DFT results

* ScNaO₂ (space group R-3m, No. 166), cadmium substituting for sodium, biaxial ε∥ = +4.5% on (0001), doping level 1/7: GGA-PBEsol substitution energy 3.2 eV
* ordered Ge₀.₈₇₅Si₀.₁₂₅ (space group R3, No. 146), boron substituting for silicon, 1 of 4 replaced: PET-MAD-S 1.6 (machine-learned potential) substitution energy 0.9 eV
* Zr₃STe₅ (space group P3m1, No. 156), selenium substituting for tellurium (site 4 of 5), 1 of 20 replaced: SevenNet-l3i5 (machine-learned potential) (remark: doubtful: it includes the strain energy of another functional's geometry) substitution energy -0.7 eV
* Zn₃S₂Se (space group Cm, No. 8), chlorine substituting for selenium (site 2 of 2), 1 of 6 replaced: r²SCAN (remark: doubtful: it includes the strain energy of another functional's geometry) substitution energy 1.7 eV
* B2 ScAg (space group Pm-3m), Ti substituting for Sc, 1 in 16: r²SCAN substitution energy 1.2 eV
* Zn₂MgO₃ (space group Cm, No. 8), lanthanum substituting for magnesium (site 1 of 2), 1 of 6 replaced: GGA-PBEsol substitution energy -0.1 eV
* cubic Laves phase Zn₂Zr, niobium substituting for zirconium, 1 of 8 replaced: PET-MAD-S 1.6 (machine-learned potential) substitution energy 0.5 eV
* beta-CdH₂O₂, antimony substituting for cadmium, 1 of 9 replaced: DFT-LDA (remark: doubtful: it includes the strain energy of another functional's geometry) substitution energy 1.5 eV
* GaAlO3, Zn substituting for Ga in a sheet, 1 in 7: MACE-MPA-0 (machine-learned potential) substitution energy 0.9 eV
* InGaCu₂O₄ (space group P-3m1, No. 164), zinc substituting for indium, 1 of 4 replaced: GGA-PBEsol substitution energy 0.7 eV
* fluorite-type CoSi₂, nickel substituting for cobalt, 1 of 8 replaced: GGA-PBEsol substitution energy 0.1 eV
* TiZrHfN₃ (space group P3m1, No. 156), scandium substituting for zirconium, 1 of 4 replaced: GGA-PBE substitution energy -0.6 eV
* AlGaIn₂O₆ (space group P-6m2, No. 187), germanium substituting for aluminum, 1 of 4 replaced: GGA-PBEsol substitution energy 4.5 eV
* ordered Sn₀.₂Si₀.₈C (space group R3m, No. 160), boron substituting for carbon (site 3 of 5), 1 of 20 replaced: PET-MAD-S 1.6 (machine-learned potential) substitution energy 1.1 eV
* Si₆CGe₅ (space group Pmm2, No. 25), boron substituting for silicon (site 2 of 4), 1 of 12 replaced: WC (remark: doubtful: it includes the strain energy of another functional's geometry) substitution energy 1.6 eV
* ordered Cd₀.₇₅Zn₀.₂₅S (space group P-43m, No. 215), indium substituting for cadmium, 1 of 12 replaced: PET-MAD-S 1.6 (machine-learned potential) substitution energy 0.5 eV